Q: What does LC-ωPBE-D3(BJ)/SMD//B3LYP-D4 give for Mo–O bond cleavage in MoO2(OH)-OMoO2OH (a cluster model of MoO3) by HF in aqueous solution (6 additional explicit H₂O, etchant at 1 mol L⁻¹, path starting with binding of the new group at the metal center) (remark: this method missed its lab check; the metal has fewer neighbors than in many solids, so may react far more easily than its film; the metal may hold too few waters; ωB97M-V's barriers on metals are below measured ones; forms with a further bridge, which can be much lower, were left out)?
A: The activation free energy at 25 °C (largest rise from the reactants or any earlier minimum) is 48.9 kJ mol⁻¹ and the log10 of the per-bond transition state theory rate in s⁻¹ at 25 °C in 1 M etchant is 4.2.

Task: estimate the PBE0-D3(BJ)/SMD//B3LYP-D4 result for H3O⁺-mediated Zn–Te bond hydrolysis in Zn(OH)(H2O)2–TeH (ZnTe cluster model) in aqueous solution (microsolvated by 3 additional H2O, c(etchant) = 1 mol/L, bond hydrolysis) (remark: this method missed its lab check; the metal has fewer neighbors than in many solids, so may react far more easily than its film; the metal may hold too few waters; ωB97M-V's barriers on metals are below measured ones).
Answer: activation free energy at 25 °C (largest rise from the reactants or any earlier minimum) 50.2 kJ mol⁻¹ and log10 of the per-bond transition state theory rate in s⁻¹ at 25 °C in 1 M etchant 4.0

Q: What does LC-ωPBE-D3(BJ)/SMD//B3LYP-D4 give for the aqueous cleavage of the Si-B bond of SiH2(OH)-BH3⁻ (a cluster model of boron-doped silicon) by water (helped by H3PO4) (3 additional explicit water molecules, 1 M etchant, direct pathway without adduct formation) (remark: this method missed its lab check)?
A: The activation free energy at 25 °C (largest rise from the reactants or any earlier minimum) is 72.7 kJ mol⁻¹ and the log10 of the per-bond transition state theory rate in s⁻¹ at 25 °C in 1 M etchant is 0.1.

Q: What does LC-ωPBE-D3(BJ)/SMD//B3LYP-D4 give for H3O⁺-mediated Si–O bond hydrolysis in Si(OH)F2–OSiH3 (SiO2 cluster model) in aqueous solution (1 further explicit water, 1 mol/L etchant, associative path other than the lowest one found) (remark: this method missed its lab check; with so few waters the barrier may be far off)?
A: The activation free energy at 25 °C (largest rise from the reactants or any earlier minimum) is 105.1 kJ mol⁻¹.

Q: What does ωB97M-V/SMD//B3LYP-D4 give for the aqueous cleavage of the Si-O bond of Si(OSiH3)(OH)2-OSiH3 (a cluster model of SiO2) by HF2⁻ (no further explicit waters, etchant at 1 mol/L, associative path) (remark: this method missed its lab check; with so few waters the barrier may be far off)?
A: The activation free energy at 25 °C (largest rise from the reactants or any earlier minimum) is 36.7 kJ mol⁻¹, the log10 of the per-bond transition state theory rate in s⁻¹ at 25 °C in 1 M etchant is 6.4 and the log_10 of the per-bond second-order Eyring rate constant (M⁻¹ s⁻¹) at 25 °C in the dilute limit is 7.3.

Q: What does LC-ωPBE-D3(BJ)/SMD//B3LYP-D4 give for the aqueous cleavage of the Si-O bond of SiH2(GeH3)-OH (a cluster model of SiGe) by HF with H3O⁺ (3 further explicit waters, etchant at 1 mol/L, its parts already together, associative path) (remark: this method missed its lab check)?
A: The activation free energy at 25 °C (largest rise from the reactants or any earlier minimum) is 45.5 kJ mol⁻¹ and the log10 of the per-bond transition state theory rate in s⁻¹ at 25 °C with 1 M preformed etchant complex is 4.8.

Task: estimate the ωB97M-V/C-PCM//B3LYP-D4 result for aqueous-phase acidic hydrolysis of the silicon–nitrogen bond by H3O⁺ in silicon nitride modeled as the Si(NHSiH3)F2-NHSiH3 cluster (second alternative to the lowest reaction path found, via an associative mechanism, 3 extra explicit waters, c(etchant) = 1 mol/L) (remark: this method missed its lab check; ωB97M-V's Si-N barriers are far below those from measured etch rates).
Answer: activation free energy at 25 °C (largest rise from the reactants or any earlier minimum) 67.7 kJ mol⁻¹

Q: What does LC-ωPBE-D3(BJ)/SMD//B3LYP-D4 give for Ge–O bond cleavage in Ge(OGeH3)2(OH)-OGeH3 (a cluster model of GeO2) by HCl in aqueous solution (microsolvated by 3 additional H2O, c(preassociated etchant) = 1 mol/L, associative path) (remark: this method missed its lab check)?
A: The activation free energy at 25 °C (largest rise from the reactants or any earlier minimum) is 28.7 kJ mol⁻¹ and the log10 of the per-bond transition state theory rate in s⁻¹ at 25 °C with 1 M preformed etchant complex is 7.8.

Task: estimate the ωB97M-V/C-PCM//B3LYP-D4 result for the wet-etch step in which aqueous NH2O⁻ breaks the Ge-H bond of SiGe (modeled as the cluster Ge(SiH3)3-H) (microsolvated by 3 extra waters, 1 mol/L etchant, associative route) (remark: this method missed its lab check; ωB97M-V's barriers for Ge and SiGe are far above those from measured etch rates).
Answer: activation free energy at 25 °C (largest rise from the reactants or any earlier minimum) 125.1 kJ mol⁻¹ and log10 of the per-bond transition state theory rate in s⁻¹ at 25 °C in 1 M etchant -9.1

Task: estimate the r²SCAN-D4/SMD//B3LYP-D4 result for the aqueous cleavage of the Si-Ge bond of Si(OH)-Ge at a corner of a ten-atom cage cut from silicon and capped with H, as on a (111) face, with Si elsewhere (a cluster model of SiGe) by HF2⁻ (microsolvated by 3 extra waters, 1 mol/L etchant, associative route) (remark: this method missed its lab check; rough, as its top isn't a saddle; ωB97M-V's barriers for Ge and SiGe are far above those from measured etch rates).
Answer: activation free energy at 25 °C (largest rise from the reactants or any earlier minimum) 51.2 kJ mol⁻¹ and log10 of the per-bond transition state theory rate in s⁻¹ at 25 °C in 1 M etchant 3.8

Q: What does LC-ωPBE-D3(BJ)/SMD//B3LYP-D4 give for neutral hydrolysis of the W–N bond of WO2(OH)-NHWO2OH (a model cluster for the oxidized tungsten nitride surface) in water (3 extra explicit H2O, pure water, hydrolysis reaction) (remark: this method missed its lab check; the metal has fewer neighbors than in many solids, so may react far more easily than its film; the metal may hold too few waters; ωB97M-V's barriers on metals are below measured ones; forms with a further bridge, which can be much lower, were left out)?
A: The activation free energy at 25 °C (largest rise from the reactants or any earlier minimum) is 29.8 kJ mol⁻¹ and the log10 of the Eyring rate constant per bond (s⁻¹) in pure water at 25 °C is 7.6.

Q: What does PBE0-D3(BJ)/SMD//B3LYP-D4 give for Sc–N bond cleavage in ScCl2(H2O)-NHSc(OH)2(H2O) (a cluster model of ScN) by H3PO4 in aqueous solution (3 additional explicit waters, etchant concentration 1 mol L⁻¹, via initial coordination of the entering ligand to the metal, not the lowest route located) (remark: this method missed its lab check; the metal has fewer neighbors than in many solids, so may react far more easily than its film; the metal may hold too few waters; ωB97M-V's barriers on metals are below measured ones; forms with a further bridge, which can be much lower, were left out)?
A: The activation free energy at 25 °C (largest rise from the reactants or any earlier minimum) is 71.1 kJ mol⁻¹.

Task: estimate the r²SCAN-D4/SMD//B3LYP-D4 result for hydrolytic Ge–O scission in aqueous acid (H3O⁺) of the GeF3-OSiH3 cluster representing the oxide of SiGe (3 additional explicit water molecules, 1 M etchant, associative pathway, not the lowest path found) (remark: this method missed its lab check; rough, as a constrained structure stands in for a saddle; the vibrations don't confirm a saddle).
Answer: activation free energy at 25 °C (largest rise from the reactants or any earlier minimum) 50.0 kJ mol⁻¹

Q: What does PBE0-D3(BJ)/SMD//B3LYP-D4 give for the cleavage of the Sn–O bond by H2O2 (O–O bond retained) in water for the Sn(OH)-OSnOH cluster model of SnO (3 further explicit waters, etchant at 1 mol/L, a second alternative to the lowest path found, a path on which the metal first binds the new group) (remark: this method missed its lab check; the metal has fewer neighbors than in many solids, so may react far more easily than its film; the metal may hold too few waters; ωB97M-V's barriers on metals are below measured ones; forms with a further bridge, which can be much lower, were left out)?
A: The activation free energy at 25 °C (largest rise from the reactants or any earlier minimum) is 45.2 kJ mol⁻¹.

Task: estimate the ωB97M-V/C-PCM//B3LYP-D4 result for the aqueous oxidation of the Si-Si bond of Si(OH)3-SiH2CH3 (a cluster model of carbon-doped silicon) by HO2⁻ (3 further explicit waters, etchant at 1 mol/L, multistep oxidation) (remark: this method missed its lab check).
Answer: activation free energy at 25 °C (largest rise from the reactants or any earlier minimum) 37.4 kJ mol⁻¹ and log10 of the per-bond transition state theory rate in s⁻¹ at 25 °C in 1 M etchant 6.2

Task: estimate the ωB97M-V/SMD//B3LYP-D4 result for the aqueous oxidation of the Ge-Si bond of GeH(SiH3)(OH)-SiH3 (a cluster model of SiGe) by ClO⁻ (3 further explicit waters, etchant at 1 mol/L, an alternative to the lowest path found, one-step oxidation) (remark: this method missed its lab check; only the oxidant's O transfer was searched, and its Cl transfer may be much faster; ωB97M-V's barriers for Ge and SiGe are far above those from measured etch rates).
Answer: activation free energy at 25 °C (largest rise from the reactants or any earlier minimum) 51.7 kJ mol⁻¹

Q: What does r²SCAN-D4/SMD//B3LYP-D4 give for the aqueous cleavage of the Si-C bond of SiF3-C≡CH (a cluster model of a low-k film, as made or after a plasma) by OH⁻ (3 additional explicit water molecules, 1 M etchant, associative pathway, not the lowest path found) (remark: this method missed its lab check; rough, as a constrained structure stands in for a saddle)?
A: The activation free energy at 25 °C (largest rise from the reactants or any earlier minimum) is 78.9 kJ mol⁻¹.

Task: estimate the ωB97M-V/SMD//B3LYP-D4 result for the aqueous cleavage of the Hf-O bond of HfF3-OSi(OH)3 (a cluster model of a silicate of Hf) by water (3 further explicit waters, in pure water, hydrolysis) (remark: this method missed its lab check; the metal has fewer neighbors than in many solids, so may react far more easily than its film; the metal may hold too few waters; ωB97M-V's barriers on metals are below measured ones; forms with a further bridge, which can be much lower, were left out).
Answer: activation free energy at 25 °C (largest rise from the reactants or any earlier minimum) 58.3 kJ mol⁻¹ and log10 of the Eyring rate constant per bond (s⁻¹) in pure water at 25 °C 2.6

Task: estimate the ωB97M-V/C-PCM//B3LYP-D4 result for aqueous In-N scission with OH⁻ as the etching species (InCl2(H2O)-NHIn(OH)2(H2O) cluster for InN) (microsolvated by 3 additional H2O, c(etchant) = 1 mol/L, bond hydrolysis) (remark: this method missed its lab check; the metal has fewer neighbors than in many solids, so may react far more easily than its film; the metal may hold too few waters; ωB97M-V's barriers on metals are below measured ones; forms with a further bridge, which can be much lower, were left out).
Answer: activation free energy at 25 °C (largest rise from the reactants or any earlier minimum) 59.1 kJ mol⁻¹ and log10 of the per-bond transition state theory rate in s⁻¹ at 25 °C in 1 M etchant 2.4

Task: estimate the r²SCAN-D4/SMD//B3LYP-D4 result for In–N bond cleavage in InF2(H2O)-NHIn(OH)2(H2O) (a cluster model of InN) by H3PO4 in aqueous solution (3 additional explicit H₂O, etchant at 1 mol L⁻¹, path starting with binding of the new group at the metal center) (remark: this method missed its lab check; the metal has fewer neighbors than in many solids, so may react far more easily than its film; the metal may hold too few waters; ωB97M-V's barriers on metals are below measured ones; forms with a further bridge, which can be much lower, were left out).
Answer: largest free energy barrier at 25 °C measured from the reactants or any preceding on- or off-pathway minimum 81.7 kJ mol⁻¹ and log10 of the per-bond transition state theory rate in s⁻¹ at 25 °C in 1 M etchant -1.5

Task: estimate the ωB97M-V/C-PCM//B3LYP-D4 result for the combined attack of HF and H3O⁺ on a Hf(OH)3-OHf(OH)3 cluster representing HfO2 with Hf–O bond rupture in aqueous medium (3 extra explicit H2O, [etchant] = 1 M (pre-associated), not the lowest path found, metal first coordinates the incoming group) (remark: this method missed its lab check; the metal has fewer neighbors than in many solids, so may react far more easily than its film; the metal may hold too few waters; ωB97M-V's barriers on metals are below measured ones; forms with a further bridge, which can be much lower, were left out).
Answer: activation free energy at 25 °C (largest rise from the reactants or any earlier minimum) 49.6 kJ mol⁻¹

Q: What does LC-ωPBE-D3(BJ)/SMD//B3LYP-D4 give for Al–As bond cleavage in AlCl2(H2O)-AsH2 (a cluster model of AlAs) by HCl in aqueous solution (microsolvated by 3 additional H2O, c(preassociated etchant) = 1 mol/L, entering ligand first adds to the metal center) (remark: this method missed its lab check; the metal has fewer neighbors than in many solids, so may react far more easily than its film; the metal may hold too few waters; ωB97M-V's barriers on metals are below measured ones)?
A: The activation free energy at 25 °C (largest rise from the reactants or any earlier minimum) is 47.4 kJ mol⁻¹ and the log10 of the per-bond transition state theory rate in s⁻¹ at 25 °C with 1 M preformed etchant complex is 4.5.

Q: What does ωB97M-V/C-PCM//B3LYP-D4 give for the aqueous cleavage of the Ge-Ge bond of Ge(OGeH3)2(GeH3)-GeH3 (a cluster model of germanium under its native oxide) by water (microsolvated by 3 additional waters, in pure water, associative channel) (remark: this method missed its lab check; ωB97M-V's barriers for Ge and SiGe are far above those from measured etch rates)?
A: The activation free energy at 25 °C (largest rise from the reactants or any earlier minimum) is 146.4 kJ mol⁻¹ and the log10 of the Eyring rate constant per bond (s⁻¹) in pure water at 25 °C is -12.9.

Task: estimate the PBE0-D3(BJ)/SMD//B3LYP-D4 result for neutral Hf–O bond hydrolysis in Hf(OH)3–OHf(OH)3 (HfO2 cluster model) in water (4 extra explicit H2O, pure water, hydrolysis reaction) (remark: this method missed its lab check; the metal has fewer neighbors than in many solids, so may react far more easily than its film; the metal may hold too few waters; ωB97M-V's barriers on metals are below measured ones; forms with a further bridge, which can be much lower, were left out).
Answer: activation free energy at 25 °C (largest rise from the reactants or any earlier minimum) 59.9 kJ mol⁻¹ and log10 of the Eyring rate constant per bond (s⁻¹) in pure water at 25 °C 2.3

Q: What does LC-ωPBE-D3(BJ)/SMD//B3LYP-D4 give for the H3O⁺-assisted cleavage of the Si-Si bond in the silicon model cluster Si(SiH3)3-SiH3 by HF in water (3 further explicit waters, etchant at 1 mol/L, its parts already together, an alternative to the lowest path found, dissociative path) (remark: this method missed its lab check)?
A: The activation free energy at 25 °C (largest rise from the reactants or any earlier minimum) is 196.3 kJ mol⁻¹.

Task: estimate the PBE0-D3(BJ)/SMD//B3LYP-D4 result for the aqueous oxidation of the Si-P bond of SiH2(OH)-PH2 (a cluster model of phosphorus-doped silicon) by ClO⁻ (1 M etchant plus 3 more explicit water molecules, one-step oxidation channel, not the lowest channel identified) (remark: this method missed its lab check; only the oxidant's O transfer was searched, and its Cl transfer may be much faster).
Answer: activation free energy at 25 °C (largest rise from the reactants or any earlier minimum) 45.8 kJ mol⁻¹

Task: estimate the PBE0-D3(BJ)/SMD//B3LYP-D4 result for the cleavage of the Ti–O bond by H2O2 (O–O bond retained) in water for the Ti(OH)3-OTi(OH)3 cluster model of TiO2 (3 additional explicit waters, etchant concentration 1 mol L⁻¹, via initial coordination of the entering ligand to the metal, not the lowest route located) (remark: this method missed its lab check; the metal has fewer neighbors than in many solids, so may react far more easily than its film; the metal may hold too few waters; ωB97M-V's barriers on metals are below measured ones; forms with a further bridge, which can be much lower, were left out).
Answer: activation free energy at 25 °C (largest rise from the reactants or any earlier minimum) 33.6 kJ mol⁻¹

Q: What does ωB97M-V/C-PCM//B3LYP-D4 give for F⁻-induced Y–O bond scission in the Y2O3 model cluster YCl2(H2O)-OY(OH)2(H2O) in water (3 additional explicit waters, etchant concentration 1 mol L⁻¹, via initial coordination of the entering ligand to the metal, not the lowest route located) (remark: this method missed its lab check; the metal has fewer neighbors than in many solids, so may react far more easily than its film; the metal may hold too few waters; ωB97M-V's barriers on metals are below measured ones; forms with a further bridge, which can be much lower, were left out)?
A: The activation free energy at 25 °C (largest rise from the reactants or any earlier minimum) is 85.3 kJ mol⁻¹.

Q: What does LC-ωPBE-D3(BJ)/SMD//B3LYP-D4 give for Al–P bond cleavage in Al(OH)2(H2O)-PH2 (a cluster model of AlP) by HF in aqueous solution (3 additional explicit H₂O, etchant at 1 mol L⁻¹, path starting with binding of the new group at the metal center) (remark: this method missed its lab check; the metal has fewer neighbors than in many solids, so may react far more easily than its film; the metal may hold too few waters; ωB97M-V's barriers on metals are below measured ones)?
A: The activation free energy at 25 °C (largest rise from the reactants or any earlier minimum) is 36.9 kJ mol⁻¹ and the log10 of the per-bond transition state theory rate in s⁻¹ at 25 °C in 1 M etchant is 6.3.

Q: What does LC-ωPBE-D3(BJ)/SMD//B3LYP-D4 give for the combined attack of HF and H3O⁺ on a SiF3-N(CH3)2 cluster representing SiCN with Si–N bond rupture in aqueous medium (explicit solvation by 3 extra waters, 1 molar etchant in preassociated form, associative channel, distinct from the lowest channel identified) (remark: this method missed its lab check; ωB97M-V's Si-N barriers are far below those from measured etch rates)?
A: The activation free energy at 25 °C (largest rise from the reactants or any earlier minimum) is 74.0 kJ mol⁻¹.

Task: estimate the r²SCAN-D4/SMD//B3LYP-D4 result for the aqueous cleavage of the Ge-Ge bond of GeH(GeH3)2-GeH3 (a cluster model of germanium) by NH2O⁻ (3 further explicit waters, etchant at 1 mol/L, direct path with no adduct) (remark: this method missed its lab check; ωB97M-V's barriers for Ge and SiGe are far above those from measured etch rates).
Answer: activation free energy at 25 °C (largest rise from the reactants or any earlier minimum) 118.2 kJ mol⁻¹ and log10 of the per-bond transition state theory rate in s⁻¹ at 25 °C in 1 M etchant -7.9

Q: What does r²SCAN-D4/SMD//B3LYP-D4 give for HF2⁻-mediated Si–N bond breaking in the Si(OH)3-NH2 cluster model of silicon nitride in water (microsolvated by 4 extra waters, 1 mol/L etchant, associative route) (remark: this method missed its lab check; ωB97M-V's Si-N barriers are far below those from measured etch rates)?
A: The activation free energy at 25 °C (largest rise from the reactants or any earlier minimum) is 21.2 kJ mol⁻¹ and the log10 of the per-bond transition state theory rate in s⁻¹ at 25 °C in 1 M etchant is 9.1.